DFT results

[r2SCAN+rVV10] α-cristobalite SiO2(101) with 4.9 single silanols per nm², band of the twist of CH2 bonded to C and O (mixed with the rock of CH3 bonded to C; one mode per cell) at the reacting site after the step O-H* + SiMe3(OEt) → O-SiMe2(OEt)* + CH4, 1.6 nm² cell (remark: such values missed their lab check in r2SCAN+rVV10; the product may have lower forms): wave number (harmonic) = 1312 cm-1
[r²SCAN] Pca2₁ Hf0.5Zr0.5O2 with 6.25% Ca on cation sites, compensated by vacancies on 3.12% of O sites, (001) thin film, 0% epitaxial strain, one Hf15Zr15Ca2O62 SQS supercell, lowest unconstrained path found for ferroelectric switching of 32 f.u. (remark: not checked against measurements; the path passes a structure below both polar states): ferroelectric switching barrier = 30.5 meV per formula unit
[DD-PBE0 on HSE06 geometries] cubic O3Y2, Hf–vacancy defect pair (Hf_{Y}–V_{O}), charge 0, spin 1/2, on the Y site with 6 O at a mean 2.28 Å, about C1 symmetry, nucleus: Y with 5 O at 2.27 to 2.34 Å, 3.92 Å from the atom with the most spin: spin density integrated over the atom's Voronoi cell = 0.205 electrons
[r2SCAN-D4//ωB97X-D3(BJ)] the gas-phase protolysis Al(CH3)2Cl + CH3SH → Al(CH3S)(CH3)Cl + CH4: enthalpy change of the reaction at 298 K = -109.2 kJ mol⁻¹
[r²SCAN] amorphous multicomponent oxide with In, Ga and Zn cations in a mole ratio of 3:1:1, Ga atom (with a share of the trapped electrons; neighbours O at 1.92, 1.94 and 2.04 Å; nearest metal In at 2.76 Å; 1.43 Å from the defect) at an O vacancy with one H 2.8 Å away (charge -1; as H on metal; the missing O was bonded to 3 In and 1 Ga; the metals nearest to the vacant site are Ga at 1.4 Å, In at 2.0 Å, In at 2.5 Å, In at 3.6 Å and Ga at 3.9 Å) (remark: such values missed their lab check; a learned potential made the glass; metals trap two of the electrons, and in HSE06 such forms are almost never as stable as charge +1; the sign means little, as η is near 1): NQCC C_Q for Ga-71 = 23.9 MHz, electric field gradient asymmetry parameter = 0.86
[r²SCAN] cubic CZr in Fm-3m, vacancy-mediated Os diffusion, substitutional on the C site, paired with V_C (remark: not checked against measurements): Eb(solute–vacancy), with Eb > 0 for attraction = 0.63 eV
[r2SCAN+rVV10//rev-vdW-DF2] reaction Rh(EtCp)(cod)* → Rh(cyclo[CCH2CH2CHCHCH2CH2CH])(EtCp)* + H* on Rh(211) precovered with 11.2 H per nm², 1.78 nm² cell, cod: 1,5-cyclooctadiene (remark: the same calculation in rev-vdW-DF2 missed its lab check on clean surfaces' barriers; the barrier may be too high, as the path starts above the reactants' lowest state; the slab's lower magnetic state isn't used): TS energy vs. gas-phase reactant = -2.37 eV, transition-state energy relative to that on the clean surface, both referenced to the gas phase = 1.06 eV
[r²SCAN] amorphous multicomponent oxide with In, Ga and Zn cations in a mole ratio of 4:1:1, O atom (bonded to 2 In and 1 Zn; 3.12 Å from the defect) at interstitial H (charge +1; as a hydroxyl; nearest metals Ga at 2.6 Å, In at 2.6 Å, In at 2.8 Å, In at 3.0 Å and In at 3.3 Å) (remark: not checked against measurements; a learned potential made the glass; the structure isn't a minimum in HSE06; includes a lasting rearrangement of the glass; without the cell's charged background, about 0.2 eV higher per unit of positive charge; with the core hole its sign may differ): O 1s XPS binding energy shift (initial-state approximation) referenced to the mean of all O sites in the defect-free film = -0.48 eV, ΔEB(O 1s, initial state) with respect to the same site in the defect-free cell = 0.28 eV